DFT results

## HfSiC₂ in P3m1, no. 156
PBEsol results
average volume per atom: 13.0 Å³ per atom

## Y₄InGaN₂ (yttrium indium gallium nitride) in P6̄m2, no. 187
BEEF-vdW results
electronic density of states near the Fermi level (within about 0.2 eV): 0.570 states/eV per atom